Simulation summary

Compound	Functional	Modulus of rigidity (G) [GPa]	Young modulus [GPa]
rankinite (tricalcium disilicate)	r2SCAN	48	123